| crystal | space group | case | functional | remark | surface energy γ [J/m^2] |
|---|---|---|---|---|---|
| (0 1 0) CoHfSi surface | Pnma, No. 62 | t_film = 5.7 Å | DFT (LDA) | doubtful: it includes the strain energy of another functional's geometry | 2.80 |
| (1 1 0) As₂BaGe surface | I4̄2d, No. 122 | t_film = 10.5 Å | PET-MAD-S 1.6 (machine-learned potential) | - | 0.46 |
| (1 0 0) HgNa₂Se₄Sn surface | I4̄, No. 82 | t_film = 10.1 Å | TM | doubtful: it includes the strain energy of another functional's geometry | 0.23 |
| Nb2Cu3Al | P63/mmc | (10-10) surface, 4.3 Å film | r²SCAN+D3(BJ) | doubtful: it includes the strain energy of another functional's geometry | 2.56 |
| (101̄0) CuGaLa surface | P6̄2m, No. 189 | t_film = 6.1 Å | BEEF-vdW | doubtful: it includes the strain energy of another functional's geometry | 1.05 |
| K2TlCl3 | Immm | (001) surface, 6.7 Å film | DFT-PBEsol | - | 0.28 |
| (1 0 0) BaNa₂Se₄Si surface | I4̄2m, No. 121 | t_film = 7.4 Å | PET-OMat-S+D3(BJ) (machine-learned potential) | - | 0.45 |
| (1 0 0) AgCu₂Pt surface | I4/mmm, No. 139 | t_film = 8.0 Å | WC | doubtful: it includes the strain energy of another functional's geometry | 1.86 |
| (0 0 1) Ni₇Pt₅ surface | C2/m, No. 12 | t_film = 11.0 Å | SevenNet-0 (machine-learned potential) | - | 2.15 |
| FrRbO4 | C2/m | (010) surface, 4.3 Å film | r²SCAN+D3(BJ)-ATM | - | 0.31 |
| (1 0 0) AuGa₂IrLa surface | P4/nmm, No. 129 | t_film = 4.3 Å | MACE-MPA-0 (machine-learned potential) | - | 0.83 |
| In4Sn5 | C2/m | (010) surface, 9.6 Å film | DFT-PBEsol | - | 0.47 |
| (1 0 0) MgSnSr surface | Pnma, No. 62 | t_film = 4.0 Å | DFT (LDA) | doubtful: it includes the strain energy of another functional's geometry | 0.92 |
| (1 0 1) Cu₂PS₄ surface | I4̄2m, No. 121 | t_film = 13.8 Å | PBEsol+D3(BJ) | doubtful: it includes the strain energy of another functional's geometry | 0.63 |
| (0 0 1) AlLuO₃ perovskite surface | - | t_film = 10.2 Å | DFT-PBEsol | - | 1.80 |
| (1 0 0) BrCs₂N₃ surface | P4/mbm, No. 127 | t_film = 9.4 Å | DFT (r2SCAN) | - | 0.18 |